Simulation summary

According to r2SCAN + spin-orbit coupling, triclinic Tl₂SiSe₃ (space group P1̄) has a σ/τ at zero doping and T = 900 K of 0.00042 ×10¹⁸ per Ω m s.